First-principles data

| crystal | method | result |
|---|---|---|
| gas-phase reaction AsH2Et → AsH3 + C2H4 | PBE0-D3(BJ) | size of the imaginary frequency along the reaction coordinate at the transition state 1111 cm⁻¹; r‡(C···H), breaking 1.353 Å; r‡(As···C), breaking 2.687 Å; TS As-H bond distance (bond being made) 1.798 Å |
| gas-phase reaction As(NHMe)3 → AsH(NHMe)2 + HN=CH2 | PBE0-D3(BJ) | size of the imaginary frequency along the reaction coordinate at the transition state 578 cm⁻¹; r‡(C···H), breaking 1.356 Å; r‡(As···N), breaking 2.501 Å; TS As-H bond distance (bond being made) 1.826 Å |